First-principles data

Compound; Space group; Functional; Remark; Highest phonon wavenumber at q = 0 (without LO–TO splitting) [1/cm]
SrPtAgGe2; I-4m2, No. 119; PBEsol; without LO-TO splitting; 211
Na3SbS4; P-43m, No. 215; HSE06; without LO-TO splitting; 372
alpha-Ti; P6_3/mmc, No. 194; HSE06; without LO-TO splitting; 176
Ag2GeSiS4; Fmm2, No. 42; SevenNet-l3i5 (machine-learned potential); without LO-TO splitting; 478